DFT results

the 4H polytype of SiC (P6₃mc) with manganese substituted for 2.78% of its silicon atoms (1.3×10²¹ dopants per cm³) (uncharged dopants in a regular array, each on a quasi-cubic site next to 4 carbon atoms, r2SCAN lattice as before doping, 3m symmetry at the dopant, SOC ignored) was studied in DFT-r2SCAN (remark: not checked against measurements; another form is close in energy, and other methods may prefer it), where its change in VBM energy due to doping, with the host atom cores as reference equals -0.106 eV, its Bloch character retained by the valence band edge equals 83 %, its Mn character of the VBM equals 1.7 %, its energy of the minority-spin valence band edge relative to the majority-spin edge equals 0.035 eV, its change in CBM energy due to doping, with the host atom cores as reference equals -0.025 eV and its conduction-band-edge spectral weight after doping equals 59 %.

The reaction O(g) → O(surface) on initially bare 4H-SiC(11-20), after adsorbing 3.7 O per nm² (1.07 nm² cell) was studied in r2SCAN+rVV10 (remark: this method missed its lab check on metals; a lower structure may exist; a rebuilt layer, which a real surface needn't reach), where its mean reaction energy between zero coverage and this coverage equals -6.92 eV.

An O atom (bonded to 1 H at 0.97 Å and 2 In at 2.11 to 2.20 Å; bonded to the added H; 3.0 Å into the amorphous In2O3 from the interface) at an In vacancy with added 3 H (charge 0; 3.4 Å into the amorphous In2O3 from the interface) in a stack of amorphous HfO2 on amorphous In2O3 was studied in DFT-HSE06 (remark: one small model of the interface; includes a wider rearrangement of the stack), where its IAO atomic charge of oxygen in the electronic ground state equals -0.78 e.

the reaction Si3H8* → SiH3SiH2SiH2* + H* on Si-terminated tetragonal MoSi2(112) precovered with 8.1 Cl per nm² (1.24 nm² cell) was studied in rev-vdW-DF2 (remark: this method missed its lab check on clean surfaces' barriers; the layer has a lower arrangement that the search missed; the surface itself rearranges; the layer rearranges into a higher form than its reference, and a lower one may exist; may include a further rebuilding of the surface; it binds differently on the clean surface), where its transition-state energy relative to that on the clean surface, both referenced to the gas phase equals 1.35 eV.